First-principles data

clean Mo(110) surface, MoCl5 adsorbed on a full inhibitor layer of benzenethiol (bound by PhSH → C6H5* + S* + ½ H2; 2.0 per nm²), 1.54 nm² cell by r2SCAN+rVV10 → shortest chlorine–molybdenum distance, from the molecule to the surface 2.48 Å, Δz of the precursor's Mo from the undisturbed layer's top heavy atom, positive above it 1.7 Å, net Bader charge on the adsorbed molecule -1.31 e